Computed values

GFN1-xTB (tight binding) predicts that Al₂In₂BP₅ (Cm) (+2.4% biaxial strain in (010), no Poisson relaxation) has a ΔE vs. the undeformed cell of 13.37 meV/atom and a mean in-plane stress (negative in compression) of 4.028 GPa.

r²SCAN gives C₃Si₇ (Cm) (+2.4% biaxial strain in (001), no Poisson relaxation) (remark: doubtful) a ΔE vs. the undeformed cell of 16.54 meV/atom.

PET-OMAD-S (machine-learned potential) gives ZrPb₂O₂Se₂ (I4/mmm) (under uniaxial strain of +3% in the [110] direction, other dimensions fixed) a ΔE vs. the undeformed cell of 11.63 meV/atom and a uniaxial normal stress (compression negative) of 5.958 GPa.

PET-OMat-S (machine-learned potential) gives Ni₃Au₄ intermetallic (I4/mmm) (-2.4% [100] uniaxial strain) a ΔE vs. the undeformed cell of 1.103 meV/atom and a uniaxial normal stress (compression negative) of -1.175 GPa.

SevenNet-l3i5 (machine-learned potential) predicts that Fe₄Co₄PtNi intermetallic (Amm2) (under uniaxial strain of -4.5% in the [001] direction, other dimensions fixed) has a ΔE vs. the undeformed cell of 23.60 meV/atom and a uniaxial normal stress (compression negative) of -15.40 GPa.

MACE-MPA-0 (machine-learned potential) predicts that the lead tin selenide Pb₃Sn₂Se₅ (I4/mmm) (biaxial ε∥ = +0.5%, (001) plane) has a ΔE vs. the undeformed cell of 0.503 meV/atom and a mean in-plane stress (negative in compression) of 0.543 GPa.

PET-OMat-S (machine-learned potential) predicts that CdCu₂GeSe₂Te₂ (Fmm2) (-1.6% [100] uniaxial strain) has a ΔE vs. the undeformed cell of 1.199 meV/atom and a uniaxial normal stress (compression negative) of -0.871 GPa.

GGA-PBEsol gives CrPt₇ intermetallic (I4/mmm) (under uniaxial strain of +3% in the [001] direction, other dimensions fixed) (remark: doubtful) a ΔE vs. the undeformed cell of 14.69 meV/atom.

GGA-PBEsol predicts that silver tetrathioarsenate (Ag₃AsS₄) (Pmn2₁) (+4.5% [100]/[010] shear strain) has a ΔE vs. the undeformed cell of 1.839 meV/atom and a τ_shear of 0.601 GPa.

r2SCAN+SOC predicts that La3AsS3 (P21/m) (+1.6% uniaxial strain along [001]) has a ΔE vs. the undeformed cell of 1.693 meV/atom and a uniaxial normal stress (compression negative) of 1.154 GPa.

PET-OMAD-S (machine-learned potential) predicts that the barium lead titanium oxide BaPbTi₂O₆ (Amm2) (under uniaxial strain of +2.4% in the [010] direction, other dimensions fixed) has a ΔE vs. the undeformed cell of 5.121 meV/atom and a uniaxial normal stress (compression negative) of 5.211 GPa.

CHGNet 0.3.0 (machine-learned potential) gives the magnesium molybdenum fluoride MgMoF₆ (P3̄1c) (biaxial ε∥ = +1.6%, (0001) plane) a ΔE vs. the undeformed cell of 0.975 meV/atom and a mean in-plane stress (negative in compression) of 0.671 GPa.

GGA-PBEsol predicts that ordered HgS₀.₂Te₀.₈ (Imm2) (biaxial ε∥ = +1%, (010) plane) has a ΔE vs. the undeformed cell of 1.413 meV/atom and a mean in-plane stress (negative in compression) of 0.694 GPa.

r²SCAN gives K2NiF4-type ZrBa₂O₄ (+4.5% [001]/[100] shear strain) a ΔE vs. the undeformed cell of 4.854 meV/atom and a τ_shear of 2.031 GPa.

PET-OMat-S (machine-learned potential) gives La₂YNi₉ intermetallic (R3̄m) (+3.38% [0001]/[11̄00] shear strain) a ΔE vs. the undeformed cell of 2.350 meV/atom and a τ_shear of 1.495 GPa.

PET-OMat-S (machine-learned potential) gives the vanadium cobalt antimonide V₄Co₅Sb₅ (I4̄) (biaxial ε∥ = +1%, (100) plane) a ΔE vs. the undeformed cell of 2.461 meV/atom and a mean in-plane stress (negative in compression) of 2.236 GPa.

MACE-MPA-0 (machine-learned potential) gives CoPt₄ intermetallic (I4/mmm) (biaxial ε∥ = +0.8%, (001) plane) a ΔE vs. the undeformed cell of 1.585 meV/atom and a mean in-plane stress (negative in compression) of 2.075 GPa.

r²SCAN gives the vanadium cobalt germanide VCoGe (Pnma) (biaxial ε∥ = -2.4%, (001) plane) (remark: doubtful) a ΔE vs. the undeformed cell of 15.94 meV/atom.

r²SCAN gives γ-caesium lead iodide (Pnma) (biaxial ε∥ = +0.75%, (001) plane) a ΔE vs. the undeformed cell of 0.303 meV/atom and a mean in-plane stress (negative in compression) of 0.159 GPa.

GGA-PBEsol predicts that the lanthanum tantalum sulfide La₃TaS₇ (Cmcm) (+3% biaxial strain in (001), no Poisson relaxation) has a ΔE vs. the undeformed cell of 18.92 meV/atom and a mean in-plane stress (negative in compression) of 4.355 GPa.

r²SCAN gives Cd6S2SeTe3 (P3m1) (+1% uniaxial strain along [0001]) a ΔE vs. the undeformed cell of 0.498 meV/atom and a uniaxial normal stress (compression negative) of 0.597 GPa.

rigid-ion Morse (force field) gives the strontium zirconium oxide Sr₄Zr₃O₁₀ (I4/mmm) (under uniaxial strain of +2% in the [110] direction, other dimensions fixed) a ΔE vs. the undeformed cell of 4.811 meV/atom and a uniaxial normal stress (compression negative) of 5.035 GPa.

PET-MAD-S 1.6 (machine-learned potential) predicts that PtAgCuAl intermetallic (Pmmm) (biaxial ε∥ = -0.8%, (001) plane) has a ΔE vs. the undeformed cell of 1.432 meV/atom and a mean in-plane stress (negative in compression) of -1.972 GPa.

PET-OMat-S (machine-learned potential) predicts that TiRh₄Al₅ intermetallic (P4/mmm) (-2.25% biaxial strain in (001), no Poisson relaxation) has a ΔE vs. the undeformed cell of 17.81 meV/atom and a mean in-plane stress (negative in compression) of -9.498 GPa.